We ran r²SCAN on NiAs-type NiBi and found that its cell volume per atom is 19.2 Å3/atom.
When Li4TlSbO6 (C2/m) is calculated with r²SCAN+rVV10, the cell volume per atom is 10.0 Å3/atom.
We ran r²SCAN+rVV10 on monoclinic KCl3 (C2/m) and found that its cell volume per atom is 27.7 Å3/atom.
When orthorhombic Cs2Pt4AuP2 (Cmmm) is calculated with r²SCAN+rVV10, the cell volume per atom is 23.5 Å3/atom.